First-principles data

formula  symmetry  theory  remark  mean electron effective mass [electron masses]
CsAlSe₂  Ama2, no. 40  r2SCAN  -  0.33
Cs₂AlCl₅  I4mm, no. 107  PBEsol  -  0.57
Al₄BP₅  R3m, no. 160  HSE06  -  0.23
Sr₄Sb₂O  I4mm, no. 107  TM  doubtful  0.22
GaClBrI  P21/m  r²SCAN+D3(BJ)  -  0.58
ZnSiPSb  I212121  PBEsol  -  0.14
Sr₂GeI₆  R3̄m, no. 166  r²SCAN+D3(BJ)  -  0.40
Rb2AcYTe2S2  P2/m  LDA  doubtful  0.47
CsRbLi2ZrSe4  P2  AK13  doubtful  3.55
BeSiBiSb  Cc, no. 9  PBEsol  doubtful: the gap is so narrow that the bands may be inverted  0.29
BaSn2Te3  P-3m1  rev-vdW-DF2  -  0.18
Cu₂AgVTe₄  P4̄2m, no. 111  PBEsol  -  1.75